Computed values

| Crystal | Space group | Case | Theory | Conduction-electron plasma energy [eV] |
|---|---|---|---|---|
| BaTaO3 | No. 221 | - | r²SCAN, from the optical spectrum | 4.87 |
| Ta3N4 | No. 119 | - | r²SCAN+rVV10, from the optical spectrum | 4.15 |
| Li3MgHf12N16 | No. 71 | - | r²SCAN, from the optical spectrum | 5.10 |
| Ga8Ge2O15 | C2/m | wavelength: 633, thickness: 10 | r²SCAN, from the optical spectrum | 2.42 |
| HoMg2S3 | P-3m1 | - | r²SCAN+rVV10, from the optical spectrum | 3.58 |
| AlTi4Si2N8 | No. 186 | - | r²SCAN, from the optical spectrum | 3.67 |
| Li3MgHf8Zr4N16 | No. 139 | wavelength: 633, thickness: 10 | PBEsol, from the optical spectrum | 5.35 |
| Pt3Te8 | No. 148 | - | r²SCAN+rVV10, from the optical spectrum | 3.97 |
| Ag3Mg2O3 | No. 166 | - | r²SCAN, from the optical spectrum | 2.35 |
| Mg4Ga2SiB2 | No. 187 | - | r²SCAN, from the optical spectrum | 7.70 |
| B2 HfCo | Pm-3m | - | r²SCAN+rVV10, from the optical spectrum | 4.80 |
| NdScTe6 | Pmmn | - | r²SCAN+rVV10, from the optical spectrum | 5.97 |
| CaTi3N4 | No. 166 | wavelength: 555, thickness: 200 | PBEsol, from the optical spectrum | 3.92 |
| Mg2PtGa | No. 216 | - | r²SCAN, from the optical spectrum | 6.91 |
| Li6Cu16Si7 | No. 225 | - | r²SCAN, from the optical spectrum | 3.98 |
| AgAl | No. 187 | - | r²SCAN, from the optical spectrum | 6.70 |